DFT results

crystal & case & theory & remark & work function [eV] \\
\hline
WReSeS3 & sheet, -1% uniaxial strain along a shortest lattice vector & TASK & doubtful & 4.09 \\
W$_{3}$NbS$_{7}$Se & two-dimensional crystal & PBEsol & doubtful & 5.63 \\
NbMoS$_{4}$ & two-dimensional crystal & LDA & - & 6.29 \\
TaSSe & two-dimensional crystal & r²SCAN & doubtful & 5.86 \\